Simulation summary

Compound, System, Method, Remark, Ground-state partial charge on C from Bader analysis [e], Bader charge of C with the core hole (hole charge included) [e], Adsorbate Bader electron gain in the core-hole state (overstates charge transfer)
"SiO2 (amorphous, 4.1 surface OH per nm²)", "C atom (in a molecule with no bond to the surface; bonded to 2 C and S) of intact adsorbed PhSH, adsorption density 0.69 nm⁻²", r2SCAN on r2SCAN+rVV10 geometries, "one small patch, and a learned potential made the glass; the surface is metastable, as it has a lower form", -0.26, -1.25, 0.07